Computed values

At the r2SCAN level, the scandium nitride Sc₇N (Cmc2₁, #36) shows a density of 3.15 g/cm³, an energy above competing phases of 49 meV/atom, a cohesive energy of 4.62 eV/atom and a states at Fermi level of 0.55 per eV per atom.
According to r2SCAN, tungsten diselenide (WSe₂) (C2/m, #12) (spin-restricted) has a density of 8.35 g/cm³, a cohesive energy of 4.86 eV/atom and a states at Fermi level of 0.113 per eV per atom. When WSe2 (P63/mmc) is measured, the cohesive energy is 5.13 eV per atom (heats of formation). When WSe2 (hexagonal, P63/mmc) is measured, the density is 9 g/cm³.
According to r2SCAN, SrPrMn2O5F (P21) has a density of 6.03 g/cm³, an energy above competing phases of 64 meV/atom and a states at Fermi level of 0.10 per eV per atom.
According to r2SCAN, Cu₂TaAl intermetallic (P3m1, #156) has a density of 10.14 g/cm³, an energy above competing phases of 120 meV/atom, a cohesive energy of 4.96 eV/atom and a states at Fermi level of 0.53 per eV per atom.
According to PBEsol, the rhodium tin germanide Rh₂Sn₆Ge (Pmmn, #59) has a density of 7.98 g/cm³ and a states at Fermi level of 0.39 per eV per atom.
At the r2SCAN+U+rVV10 level, Co₃O₅Te (P1, #1) shows a density of 6.06 g/cm³ and an energy above competing phases of 56 meV/atom.
According to r2SCAN, the strontium silver gallium selenide SrAg₃GaSe₄ (Pnma, #62) has a density of 5.55 g/cm³, an energy above competing phases of 56 meV/atom and a cohesive energy of 3.36 eV/atom.
At the r2SCAN+rVV10 level, BiGeO₅Sn (P1, #1) shows a density of 7.99 g/cm³, an energy above competing phases of 68 meV/atom and a cohesive energy of 4.71 eV/atom.
According to r2SCAN, the strontium niobium molybdenum oxide Sr₂NbMoO₆ (I4/m, #87) has a density of 5.89 g/cm³, an energy above competing phases of 2 meV/atom and a cohesive energy of 6.19 eV/atom.
At the r2SCAN level, the calcium silver oxide CaAg₄O₃ (P-1, #2) shows a density of 6.68 g/cm³, an energy above competing phases of 45 meV/atom, a cohesive energy of 3.65 eV/atom and a states at Fermi level of 0.13 per eV per atom.
According to r2SCAN, O₆ScSi₂ (P-1, #2) has a density of 3.00 g/cm³, an energy above competing phases of 36 meV/atom and a cohesive energy of 6.45 eV/atom.
At the r2SCAN+rVV10 level, Zn2InCrS5 (P3m1) shows a density of 4.16 g/cm³, an energy above competing phases of 131 meV/atom and a cohesive energy of 3.62 eV/atom.